formula; symmetry; theory; result
Sc12Cu6Ga; Im-3; DFT-r2SCAN; "plasma frequency 1.72 eV; rms Fermi velocity 2.12 ×10⁵ m/s; resistivity times mean free path 40.9 ×10⁻¹⁶ Ω m²"
V3NiAl intermetallic; P2_1/m; DFT-r2SCAN; "plasma frequency 1.74 eV; rms Fermi velocity 1.77 ×10⁵ m/s; resistivity times mean free path 30.5 ×10⁻¹⁶ Ω m²; lowest plasma frequency 1.12 eV; highest plasma frequency 2.13 eV; resistivity times mean free path along best axis 21.7 ×10⁻¹⁶ Ω m²"
Ti5B2Bi; I4/mcm; DFT-r2SCAN; "plasma frequency 2.22 eV; rms Fermi velocity 1.80 ×10⁵ m/s; resistivity times mean free path 20.9 ×10⁻¹⁶ Ω m²; lowest plasma frequency 2.02 eV; highest plasma frequency 2.32 eV; resistivity times mean free path along best axis 19.7 ×10⁻¹⁶ Ω m²"
Sc4NiZn; F-43m; DFT-r2SCAN; "plasma frequency 1.31 eV; rms Fermi velocity 1.10 ×10⁵ m/s; resistivity times mean free path 35.6 ×10⁻¹⁶ Ω m²; spin polarisation of current -16 %"
Mg2Ni2RuZn5 intermetallic; P4/mbm; DFT-r2SCAN; "plasma frequency 4.04 eV; rms Fermi velocity 5.66 ×10⁵ m/s; resistivity times mean free path 18.0 ×10⁻¹⁶ Ω m²; lowest plasma frequency 3.02 eV; highest plasma frequency 5.53 eV; resistivity times mean free path along best axis 9.96 ×10⁻¹⁶ Ω m²"
Ca6CuAg2 intermetallic; Immm; DFT-r2SCAN; "plasma frequency 2.57 eV; rms Fermi velocity 3.08 ×10⁵ m/s; resistivity times mean free path 25.0 ×10⁻¹⁶ Ω m²; lowest plasma frequency 2.51 eV; highest plasma frequency 2.67 eV; resistivity times mean free path along best axis 23.4 ×10⁻¹⁶ Ω m²"
lanthanum iron boride La2Fe3B5; C2; DFT-r2SCAN; "plasma frequency 1.34 eV; rms Fermi velocity 1.53 ×10⁵ m/s; resistivity times mean free path 44.6 ×10⁻¹⁶ Ω m²; lowest plasma frequency 1.14 eV; highest plasma frequency 1.60 eV; resistivity times mean free path along best axis 34.8 ×10⁻¹⁶ Ω m²"
La2Ag2In intermetallic; P4/mbm; DFT-r2SCAN; "plasma frequency 3.29 eV; rms Fermi velocity 3.88 ×10⁵ m/s; resistivity times mean free path 18.6 ×10⁻¹⁶ Ω m²; lowest plasma frequency 2.96 eV; highest plasma frequency 3.87 eV; resistivity times mean free path along best axis 13.9 ×10⁻¹⁶ Ω m²"
hafnium iridium germanide Hf2IrGe2; C2/m; DFT-r2SCAN; "plasma frequency 3.29 eV; rms Fermi velocity 4.14 ×10⁵ m/s; resistivity times mean free path 20.4 ×10⁻¹⁶ Ω m²; lowest plasma frequency 2.43 eV; highest plasma frequency 3.75 eV; resistivity times mean free path along best axis 15.0 ×10⁻¹⁶ Ω m²"
Ba3Zn8Ga3 intermetallic; C2/m; DFT-r2SCAN; "plasma frequency 3.26 eV; rms Fermi velocity 4.81 ×10⁵ m/s; resistivity times mean free path 24.6 ×10⁻¹⁶ Ω m²; lowest plasma frequency 2.38 eV; highest plasma frequency 4.06 eV; resistivity times mean free path along best axis 15.9 ×10⁻¹⁶ Ω m²"
BaMg3Rh intermetallic; Pm-3m; DFT-r2SCAN; "plasma frequency 4.15 eV; rms Fermi velocity 5.63 ×10⁵ m/s; resistivity times mean free path 17.6 ×10⁻¹⁶ Ω m²"
NbMn2Pd9; P4/mmm; DFT-r2SCAN; "plasma frequency 3.56 eV; rms Fermi velocity 3.65 ×10⁵ m/s; resistivity times mean free path 16.3 ×10⁻¹⁶ Ω m²; lowest plasma frequency 2.04 eV; highest plasma frequency 4.11 eV; resistivity times mean free path along best axis 13.0 ×10⁻¹⁶ Ω m²"
TiCo4Si2; P42/mnm; DFT-r2SCAN; "plasma frequency 3.00 eV; rms Fermi velocity 2.44 ×10⁵ m/s; resistivity times mean free path 15.5 ×10⁻¹⁶ Ω m²; lowest plasma frequency 2.98 eV; highest plasma frequency 3.02 eV; resistivity times mean free path along best axis 15.2 ×10⁻¹⁶ Ω m²"
Y3Ag5 intermetallic; P-62m; DFT-r2SCAN; "plasma frequency 3.20 eV; rms Fermi velocity 4.07 ×10⁵ m/s; resistivity times mean free path 22.1 ×10⁻¹⁶ Ω m²; lowest plasma frequency 3.01 eV; highest plasma frequency 3.56 eV; resistivity times mean free path along best axis 17.3 ×10⁻¹⁶ Ω m²"
Rh4AuZn5 intermetallic; P4/mmm; DFT-r2SCAN; "plasma frequency 5.67 eV; rms Fermi velocity 7.07 ×10⁵ m/s; resistivity times mean free path 11.2 ×10⁻¹⁶ Ω m²; lowest plasma frequency 4.57 eV; highest plasma frequency 6.15 eV; resistivity times mean free path along best axis 9.22 ×10⁻¹⁶ Ω m²"
magnesium nickel oxide MgNi2O4; Cmcm; r²SCAN+U; "plasma frequency 2.07 eV; rms Fermi velocity 2.82 ×10⁵ m/s; resistivity times mean free path 34.3 ×10⁻¹⁶ Ω m²; lowest plasma frequency 1.31 eV; highest plasma frequency 2.63 eV; resistivity times mean free path along best axis 22.1 ×10⁻¹⁶ Ω m²"
Rh2Zn intermetallic; C2/m; DFT-r2SCAN; "plasma frequency 4.15 eV; rms Fermi velocity 3.26 ×10⁵ m/s; resistivity times mean free path 10.7 ×10⁻¹⁶ Ω m²; lowest plasma frequency 2.68 eV; highest plasma frequency 5.35 eV; resistivity times mean free path along best axis 6.68 ×10⁻¹⁶ Ω m²"
Ba8Ag3Au2 intermetallic; Cmmm; DFT-r2SCAN; "plasma frequency 2.27 eV; rms Fermi velocity 2.90 ×10⁵ m/s; resistivity times mean free path 30.1 ×10⁻¹⁶ Ω m²; lowest plasma frequency 2.21 eV; highest plasma frequency 2.36 eV; resistivity times mean free path along best axis 28.4 ×10⁻¹⁶ Ω m²"
SrLaCu2 intermetallic; R3m; r²SCAN+rVV10; "plasma frequency 2.65 eV; rms Fermi velocity 3.01 ×10⁵ m/s; resistivity times mean free path 22.5 ×10⁻¹⁶ Ω m²; lowest plasma frequency 1.82 eV; highest plasma frequency 2.99 eV; resistivity times mean free path along best axis 18.6 ×10⁻¹⁶ Ω m²"
AgRhO3; Pmma; DFT-r2SCAN; "plasma frequency 2.36 eV; rms Fermi velocity 2.10 ×10⁵ m/s; resistivity times mean free path 20.8 ×10⁻¹⁶ Ω m²; lowest plasma frequency 1.37 eV; highest plasma frequency 3.47 eV; resistivity times mean free path along best axis 10.6 ×10⁻¹⁶ Ω m²"
Ac2Ga2S; R-3m; r²SCAN+rVV10; "plasma frequency 2.86 eV; rms Fermi velocity 4.86 ×10⁵ m/s; resistivity times mean free path 31.0 ×10⁻¹⁶ Ω m²; lowest plasma frequency 2.64 eV; highest plasma frequency 3.24 eV; resistivity times mean free path along best axis 24.5 ×10⁻¹⁶ Ω m²"
B2 MgEr; -; DFT-r2SCAN; "plasma frequency 4.49 eV; rms Fermi velocity 4.26 ×10⁵ m/s; resistivity times mean free path 11.3 ×10⁻¹⁶ Ω m²"
platinum tin antimonide Pt9SnSb2; P2/m; DFT-r2SCAN; "plasma frequency 2.66 eV; rms Fermi velocity 3.13 ×10⁵ m/s; resistivity times mean free path 23.3 ×10⁻¹⁶ Ω m²; lowest plasma frequency 1.83 eV; highest plasma frequency 3.14 eV; resistivity times mean free path along best axis 16.6 ×10⁻¹⁶ Ω m²"
Mg5PdAu6; Immm; DFT-r2SCAN; "plasma frequency 6.84 eV; rms Fermi velocity 10.5 ×10⁵ m/s; resistivity times mean free path 11.5 ×10⁻¹⁶ Ω m²; lowest plasma frequency 6.43 eV; highest plasma frequency 7.15 eV; resistivity times mean free path along best axis 10.8 ×10⁻¹⁶ Ω m²"
Mg3RuPd2Sn3; P-62m; DFT-r2SCAN; "plasma frequency 3.93 eV; rms Fermi velocity 5.46 ×10⁵ m/s; resistivity times mean free path 19.6 ×10⁻¹⁶ Ω m²; lowest plasma frequency 3.15 eV; highest plasma frequency 4.27 eV; resistivity times mean free path along best axis 17.4 ×10⁻¹⁶ Ω m²"
Sr4Ag5Zn2 intermetallic; P2/m; DFT-r2SCAN; "plasma frequency 3.98 eV; rms Fermi velocity 5.72 ×10⁵ m/s; resistivity times mean free path 19.1 ×10⁻¹⁶ Ω m²; lowest plasma frequency 3.63 eV; highest plasma frequency 4.20 eV; resistivity times mean free path along best axis 17.7 ×10⁻¹⁶ Ω m²"
thallium manganese bromide TlMn3Br8; R-3m; r²SCAN+U+rVV10; "plasma frequency 1.32 eV; rms Fermi velocity 2.71 ×10⁵ m/s; resistivity times mean free path 80.1 ×10⁻¹⁶ Ω m²; lowest plasma frequency 0.83 eV; highest plasma frequency 1.51 eV; resistivity times mean free path along best axis 62.1 ×10⁻¹⁶ Ω m²"
Sc2La2Ge2H; I4/mmm; DFT-r2SCAN; "plasma frequency 2.17 eV; rms Fermi velocity 2.87 ×10⁵ m/s; resistivity times mean free path 32.1 ×10⁻¹⁶ Ω m²; lowest plasma frequency 1.47 eV; highest plasma frequency 2.45 eV; resistivity times mean free path along best axis 25.8 ×10⁻¹⁶ Ω m²"
In8IrO8; Fm-3m; DFT-r2SCAN; "plasma frequency 0.99 eV; rms Fermi velocity 1.03 ×10⁵ m/s; resistivity times mean free path 58.9 ×10⁻¹⁶ Ω m²; spin polarisation of current -100 %"
titanium manganese germanide Ti6MnGe2; P-62m; DFT-r2SCAN; "plasma frequency 2.87 eV; rms Fermi velocity 2.60 ×10⁵ m/s; resistivity times mean free path 16.3 ×10⁻¹⁶ Ω m²; lowest plasma frequency 1.85 eV; highest plasma frequency 4.23 eV; resistivity times mean free path along best axis 7.73 ×10⁻¹⁶ Ω m²"
Zr2Ni2Pd; P4/mbm; DFT-r2SCAN; "plasma frequency 3.56 eV; rms Fermi velocity 3.50 ×10⁵ m/s; resistivity times mean free path 14.7 ×10⁻¹⁶ Ω m²; lowest plasma frequency 3.04 eV; highest plasma frequency 4.42 eV; resistivity times mean free path along best axis 9.96 ×10⁻¹⁶ Ω m²"
Y2NbRu3 intermetallic; Cmmm; DFT-r2SCAN; "plasma frequency 4.57 eV; rms Fermi velocity 7.20 ×10⁵ m/s; resistivity times mean free path 17.5 ×10⁻¹⁶ Ω m²; lowest plasma frequency 4.39 eV; highest plasma frequency 4.81 eV; resistivity times mean free path along best axis 15.9 ×10⁻¹⁶ Ω m²"